{"formula": "cubic Y2O3", "sg": "Ia-3, No. 206", "case": "copper dopant on an yttrium site, charge -1, spin 1/2, on the Y site with 6 O at a mean 2.28 Å, about C1 symmetry", "xc": "r²SCAN on HSE06 geometries", "spin population summed over all Cu atoms [electrons]": 0.65, "spin population summed over all O atoms [electrons]": 0.34, "spin population summed over all Y atoms [electrons]": 0.01}